Task: estimate the PBEsol result for FeCo [P2/c].
Answer: minimum pair distance r_min around Co sites 2.406 Å

Q: What does vdW-DF-cx give for silver sulfide bromide [R3] (remark: without LO-TO splitting)?
A: The top zone-centre optical mode is 282 cm⁻¹.

Task: estimate the optB88-vdW result for lithium indium selenide [P4̄m2].
Answer: cell volume per atom 27 Å3/atom

Q: What does PBEsol give for a 2D form of niobium disulfide (remark: without LO-TO splitting)?
A: The top zone-centre optical mode is 388 cm⁻¹.